Calculated properties

monoclinic Sc₃BiSbTe (C2, monoclinic) / MACE-MPA-0 (machine-learned potential) / formation energy -0.94 eV atom⁻¹
triclinic ordered Fe₃Al₀.₅In₁.₅Si₃ (P1, triclinic) / MS2 (remark: doubtful: it includes the strain energy of another functional's geometry) / formation energy -0.08 eV atom⁻¹
La2BiS (R-3m) / SOGGA (remark: doubtful: it includes the strain energy of another functional's geometry) / formation energy -1.54 eV atom⁻¹
trigonal CsCaSbBr₆ (P312, trigonal) / PBEsol / formation energy -1.52 eV atom⁻¹
Ni2Co5Ru3 (Amm2) / PBEsol / formation energy 0.12 eV atom⁻¹
Cd6S5Se (C222) / r2SCAN / formation energy -0.81 eV atom⁻¹
tetragonal PdAu₄ (I4/m, tetragonal) / PET-OMAD-S (machine-learned potential) / formation energy -0.07 eV atom⁻¹
CaCrF5 (C2/c) / r2SCAN / formation energy -3.57 eV atom⁻¹